{"compound": "Sc2TaNbO8", "space_group": "C222", "method": "PBEsol", "θD from elastic constants [K]": 438.8}
{"compound": "monoclinic In4GaP4As", "space_group": "Cm", "method": "PET-OMat-S+D3(BJ) (machine-learned potential)", "θD from elastic constants [K]": 293.2}
{"compound": "trigonal Mg2CdZnO4", "space_group": "P3m1", "method": "PBE", "θD from elastic constants [K]": 389.0}
{"compound": "tetragonal ordered Ta0.5Nb0.5Te4", "space_group": "P422", "method": "PET-MAD-S 1.6 (machine-learned potential)", "θD from elastic constants [K]": 174.5}
{"compound": "TiAg3", "space_group": "Imm2", "method": "EAM (force field)", "θD from elastic constants [K]": 249.8}
{"compound": "tetragonal ordered Zn0.5Cd0.5O", "space_group": "P-4m2", "method": "PBE", "θD from elastic constants [K]": 288.6}
{"compound": "Sr2ZrRuO6", "space_group": "C2/m", "method": "MACE-MPA-0 (machine-learned potential)", "θD from elastic constants [K]": 460.4}
{"compound": "trigonal Mg4SnSi3N8", "space_group": "P3m1", "method": "PBEsol", "θD from elastic constants [K]": 651.8}
{"compound": "rhombohedral NaScSTe", "space_group": "R3m", "method": "PBE", "θD from elastic constants [K]": 293.3}
{"compound": "monoclinic HfGeSi4N8", "space_group": "Pm", "method": "PET-OMAD-S (machine-learned potential)", "θD from elastic constants [K]": 482.4}
{"compound": "LuAlTa2O8", "space_group": "Immm", "method": "SevenNet-0 (machine-learned potential)", "θD from elastic constants [K]": 477.1}
{"compound": "monoclinic In2Ga2As3Sb", "space_group": "Pm", "method": "PBEsol", "remark": "doubtful", "θD from elastic constants [K]": 250.3}
{"compound": "ZnCd3Te4", "space_group": "P-43m", "method": "PET-OMat-S (machine-learned potential)", "θD from elastic constants [K]": 169.5}
{"compound": "β-Sn3N4", "method": "PBEsol", "θD from elastic constants [K]": 298.7}
{"compound": "TeSe5", "space_group": "C2", "method": "PET-MAD-S 1.6 (machine-learned potential)", "θD from elastic constants [K]": 118.8}
{"compound": "AlIn2Ga3Sb6", "space_group": "P31m", "method": "PBEsol", "remark": "doubtful: the k-mesh, or the interpolation on it, may be too coarse", "θD from elastic constants [K]": 217.9}